Computed values

Crystal	Symmetry	Theory	Result	experimental value
Cr1 O6 Sc3	R-3, #148	MS2	cell length a 8.767 Å; lattice parameter c 10.219 Å	a = 8.82, c = 10.22 Å
Cd4 I3 P2	Pbca, #61	revTPSS	enthalpy of formation -0.30 eV atom⁻¹	-